formula	symmetry	system	theory	remark	result
monoclinic hafnium dioxide	-	complex formed by an oxygen vacancy and lanthanum replacing hafnium (V_O–La_Hf), at the O site with 3 Hf neighbors (average distance 2.08 Å), spin moment 1 μB in the 0 charge state and 0 μB in the -1 charge state	HISS	the host also self-traps holes; such values missed their lab check	emission bandwidth at 0 K for hole capture by a center of charge -1 0.49 eV
4H-carborundum	P6_3mc, No. 186	manganese replacing silicon (Mn_Si), at a hexagonal (h) Si lattice site, total spin moment 2 μB in the +1 charge state and 3 μB in the 0 charge state	HISS	such values missed their lab check	PL band width W(0 K) for electron capture by the +1 state 0.40 eV; emission bandwidth at 0 K for hole capture by a center of charge 0 0.37 eV
β-trisilicon tetranitride	-	silicon–nitrogen divacancy (V_Si–V_N), N site type: 3 × Si at mean 1.73 Å, spin polarization 1 μB at q = 0 and 0 μB at q = -1, metastable minimum used for q = -1	HSE06 hybrid DFT	such values missed their lab check	PL band width W(0 K) for electron capture by the 0 state 0.61 eV; emission bandwidth at 0 K for hole capture by a center of charge -1 0.48 eV
diamond cubic Si	Fd-3m	Sc on Si's site, net spin 1 μB at charge 0 and 0 μB at charge -1	HISS	such values missed their lab check	PL band width W(0 K) for electron capture by the 0 state 0.11 eV; emission bandwidth at 0 K for hole capture by a center of charge -1 0.14 eV